- chalcopyrite GaSb0.5As0.5 (110) surface: the study of adsorption in HSE06 (starting from r2SCAN+rVV10's structures) oxygen adsorption energy calculated with the HSE06 hybrid functional 0.94 eV, sulfur adsorption energy calculated with the HSE06 hybrid functional -0.20 eV, ΔΔE_ads(O − S) from HSE06 hybrid DFT 1.13 eV
- NaMgZnBeScSe5 (space group R3m): DFT-HSE06 calculated minimum vertical gap between the valence and conduction bands 3.09 eV